Calculated properties

crystal & symmetry & system & theory & substitution energy E_sub [eV] \\
\hline
monoclinic La4PtSeS2 & P2/m, monoclinic & phosphorus dopant on a sulfur site (PS) (site 1 of 2), on 1 of 8 sublattice sites & HSE06 & 1.11 \\